Simulation summary

Calculations on lithium indium telluride (LiInTe2) in P4/mmm, #123 with GGA-PBEsol (remark: doubtful) yield a mean density of states in a window of roughly ±0.4 eV centred on EF of 0.463 states/eV per atom.
Calculations on Ti2NbN3 in Pmmm with TPSS yield a mean density of states in a window of roughly ±0.4 eV centred on EF of 0.437 states/eV per atom.
With GGA-PBEsol, we obtain for Si5Sn7 in P3m1, #156 a mean density of states in a window of roughly ±0.4 eV centred on EF of 0.138 states/eV per atom.
Calculations on Ni3RuSi8 in Cmmm, #65 with GGA-PBEsol yield a mean density of states in a window of roughly ±0.4 eV centred on EF of 0.234 states/eV per atom.
With GGA-PBE, we obtain for PdS4W in Imma, #74 a mean density of states in a window of roughly ±0.4 eV centred on EF of 0.531 states/eV per atom.
With GGA-PBEsol, we obtain for N3TaW2 in P-6m2, #187 (+2% uniaxial deformation along [0001], cell otherwise fixed) a mean density of states in a window of roughly ±0.4 eV centred on EF of 0.394 states/eV per atom, a strain energy of 9.613 meV per atom and a uniaxial stress (+ tensile, − compressive) of 14.82 GPa.
With r²SCAN+D3(BJ)-ATM, we obtain for Mo3ReS5Se3 in P3m1, #156 a mean density of states in a window of roughly ±0.4 eV centred on EF of 0.185 states/eV per atom, a spin polarization near the Fermi level of 43.72 % and a maximum local spin moment of 0.531 μB.
Calculations on CdPbAs2 in Aem2 with SCAN yield a mean density of states in a window of roughly ±0.4 eV centred on EF of 0.141 states/eV per atom.